InGaZnO4 (amorphous), Ga atom (bonded to 4 O; 3.43 Å from the defect) at an O vacancy holding two H (charge 0; as two H on metals; the missing O was bonded to 1 In, 1 Ga and 1 Zn; nearest metals Ga at 1.8 Å, Zn at 2.2 Å, In at 2.3 Å, Zn at 2.8 Å and Ga at 3.6 Å) | r²SCAN (remark: such values missed their lab check; a learned potential made the glass; includes a lasting rearrangement of the glass; the sign means little, as η is near 1) | ⁷¹Ga NMR quadrupolar coupling parameter C_Q: -13.3 MHz | η_Q: 0.94